Calculated properties

Cu4IrTi (space group F-43m, no. 216) by r2SCAN+rVV10+SOC => density of states within about 0.2 eV of the Fermi level 0.772 states/eV per atom
ordered Cs1.5Rb0.5Se (space group I-42d, no. 122) by SevenNet-0+D3(BJ) (machine-learned potential) => shear modulus (Hill average) 4.80 GPa, Young's modulus (Hill average) 12.90 GPa, highest zone-centre vibration of the computed cell 92.14 cm⁻¹, energy relative to the P-4m2 order -0.898 meV/atom, Poisson's ratio (Hill average) 0.344, longitudinal speed of sound in a polycrystal 2.329 km/s
Al2W3Mo2Ta (space group C2, no. 5) by r2SCAN => shortest distance from Mo to its first shell of neighbours 2.495 Å, longest distance from Mo to its first shell of neighbours 3.079 Å
InAl2GaP3Sb (space group Pm) by AK13 => calculated band gap 1.2 eV
CdZn2Te3 (space group Cmc2_1, no. 36) by r2SCAN => formation energy -0.6 eV/atom
Zr3O (space group P-31c, no. 163) by r2SCAN => density of states within about 0.4 eV of the Fermi level 0.496 states/eV per atom
TaW2TiC4 (space group P2/m, no. 10) by BEEF-vdW => volume 11 Å³/atom
Nb2MoO8 (space group Cmm2), at 7.5 GPa by r2SCAN => lattice constant a 3.734 Å, lattice constant b 20.40 Å, lattice constant c 3.875 Å, density 4.609 g/cm³, mean distance to the nearest neighbour 1.838 Å, shortest distance from Mo to its first shell of neighbours 1.712 Å
Al2Ag3Co2 (space group C2/m, no. 12), under biaxial strain of -2.4% in the (001) plane by MACE-MPA-0 (machine-learned potential) => volume 15 Å³/atom
HfCoSi (space group Pnma), +2.4% biaxial strain in the (001) plane by BLYP => density of states within about 0.4 eV of the Fermi level 0.694 states/eV per atom
chalcopyrite CdSiAs2, ε_[001] = -2%, uniaxial by HSE06 => electron effective mass 0.09 m_e
ZnSnGe2O6 (space group R3, no. 146), R3 atomic arrangement with 29% mixed pairs by r2SCAN => calculated band gap 0.3 eV
CdAuLa2Si2 (space group P-6m2, no. 187) by SevenNet-0 (machine-learned potential) => formation energy -0.7 eV/atom
CdLaPO (space group R-3m, no. 166) by r2SCAN => density 6.066 g/cm³, mean distance to the nearest neighbour 2.455 Å, lattice constant a 4.193 Å, lattice constant c 32.19 Å, mean distance from the O site to its 4 nearest neighbours 2.459 Å
GaAgTe2 (space group F-43m, no. 216) by HSE06 => calculated band gap 0.0 eV [lab value: GaAgTe2 (chalcopyrite, I-42d): band gap 1.32 eV (300 K)]
Rh8Cu (space group I4/mmm), at 12 GPa by PBEsol => density of states within about 0.2 eV of the Fermi level 1.567 states/eV per atom
Sn8Rh4LaCa3 (space group Cm, no. 8) by r2SCAN => lattice constant a 8.773 Å, lattice constant b 14.96 Å, lattice constant c 5.934 Å, density 7.434 g/cm³, mean distance to the nearest neighbour 2.810 Å, β of the conventional cell 111.7 °
CuAgBaSb2 (space group P4/nmm, no. 129) by PET-MAD-S 1.6 (machine-learned potential) => lowest optical phonon at the zone centre (negative if imaginary) 33.92 cm⁻¹
Cu2GaAlSe4 (space group Aem2), +3.6% biaxial strain in the (001) plane by LC-ωPBE => calculated smallest direct gap 5.511 eV
CaSnCl6 (space group R-3), on the lattice of CaTiCl6 by PBEsol => elastic constant C33 52.26 GPa, elastic constant C44 21.01 GPa, Poisson's ratio (Hill average) 0.297, longitudinal speed of sound in a polycrystal 3.972 km/s, transverse speed of sound in a polycrystal 2.133 km/s, elastic Debye temperature 243.9 K
SnAg2Ni5 (space group I4/mmm, no. 139), with the lattice vectors of Ni5Cu2Sn by PBEsol => mean distance to the nearest neighbour 2.487 Å, mean distance from the Ag site to its 12 nearest neighbours 2.575 Å
InCuNi2 (space group Fm-3m, no. 225) by RPA@r2SCAN => formation energy -0.1 eV/atom
Sc2Bi2TeSe (space group P4mm) by r2SCAN => lattice constant a 4.247 Å, lattice constant c 8.732 Å, density 7.534 g/cm³, mean distance to the nearest neighbour 2.897 Å, shortest distance from Te to its first shell of neighbours 2.878 Å, longest distance from Te to its first shell of neighbours 3.077 Å
GaZnAsS (space group R3m, no. 160), under biaxial strain of +0.8% in the (0001) plane by HSE06 => strain normal to the (0001) plane -0.392 %